Calculated properties

According to DFT-r2SCAN, the In3AsSb2 (10-10) surface [P-3m1, No. 164] (t_film = 14.2 Å) (remark: doubtful: it includes the strain energy of another functional's geometry) has a surface energy of 0.5 J/m2.
According to DFT-PBEsol, TiHfN2 [P-3m1, No. 164] has a lattice constant a of 3.040 Å, a lattice constant c of 5.379 Å, a density of 9.810 g/cm³, a mean distance to the nearest neighbour of 2.191 Å and a shortest distance between two atoms of 2.169 Å.
According to PBEsol+D3(BJ), the Ga3PAs2 (100) surface [Pmn2_1, No. 31] (t_film = 5.9 Å) has a theoretical band gap of 0.2 eV.
At the optB88-vdW level, the GaIn3N4 (010) surface [Cm, No. 8] (t_film = 8.6 Å) shows an ionization energy of 5.5 eV.
According to DFT-r2SCAN, a neutral Na vacancy in NaCuSe [P4/nmm] (24-atom cell, from the pure elements) has a formation energy of 1.6 eV.
According to PET-OMat-S (machine-learned potential), the calcium acetylide (001) surface [I4/mmm, No. 139] (t_film = 6.3 Å) has a surface energy of 0.6 J/m2.
At the DFT-PBE level, Cd3ZnO4 [P-43m, No. 215] shows a density of 6.138 g/cm³, a mean distance to the nearest neighbour of 2.096 Å, a lattice constant a of 5.016 Å, a mean distance from Zn to its 4 nearest neighbours of 2.016 Å and a mean distance from Cd to its 4 nearest neighbours of 2.229 Å.
At the PET-MAD-S 1.6 (machine-learned potential) level, GaInN2 [Cm, No. 8] shows a volume of 13 Å³/atom.
At the DFT-PBE level, the GeSi2N4 (001) surface [P2_1/m, No. 11] (t_film = 13.6 Å) shows a mean distance to the nearest neighbour of 1.743 Å, a distance between the film's outermost nuclei of 11.57 Å and a shortest distance between two atoms of 1.681 Å.
According to r2SCAN+D3(BJ)-ATM, a Zn-on-Ga substitution in AlGaInP3 [C222_1, No. 20] (sublattice concentration 1/4) has a theoretical widest gap near the Fermi level of 1.798 eV and a theoretical gap between filled and empty levels of 0.000 eV.
According to DFT-PBEsol, the D019 CdMg3 (10-11) surface (t_film = 3.7 Å) has a work function of 3.6 eV.
At the optB88-vdW level, the Ta2ZrC3 (10-10) surface [P-3m1, No. 164] (t_film = 5.5 Å) shows a density of states within about 0.2 eV of the Fermi level of 0.537 states/eV per atom.